Simulation summary

RbBiSTe (R3m, rhombohedral) by DFT (PBEsol) => lowest zone-centre optic mode frequency (negative when imaginary) 54.62 cm⁻¹, mean high-frequency relative permittivity 9.841, direction-averaged n(0) 3.137